* Nb_W substitutional defect in amorphous Ni55W45, site-averaged: DFT-r2SCAN (remark: a learned potential made the glass) net atomic charge of Nb from Bader analysis 1.01 e, Bader volume of Nb 13.7 Å^3, Nb magmom 0 μB, shortest Nb–X distance (X = any atom) 2.52 Å